1. atomic I on Rh (111) pre-dosed with Me-amd at 2.5 nm⁻², 1.57 nm² cell, Me-amd: N,N'-dimethylacetamidinate: r²SCAN+rVV10//rev-vdW-DF2 (remark: the same calculation in rev-vdW-DF2 missed its lab check on clean surfaces; the slab's lower magnetic state isn't used) adsorption energy (negative values indicate binding) -3.66 eV
2. Si2H6/iPr-amd-covered CoSi2(111) (Si-terminated, 1.3 iPr-amd/nm²), 1.49 nm² cell, iPr-amd: N,N'-diisopropylacetamidinate: optB88-vdW//rev-vdW-DF2 (remark: the same calculation in rev-vdW-DF2 missed its lab check on clean surfaces) adsorption energy (negative values indicate binding) -0.45 eV